DFT results

W2IrNi in Pmm2, +3% uniaxial strain along [100] by DFT-HSE06 → computed band-gap energy 0.0 eV
CdHgZn2S4 in R3m, -4.5% uniaxial strain along [11-20] by PBEsol+U → computed band-gap energy 0.5 eV
trigonal PtPd2 in P-3m1 by HSE12 → computed band-gap energy 0.0 eV
tetragonal KMg4PAs2 in P4/mmm by optPBE-vdW → computed band-gap energy 1.3 eV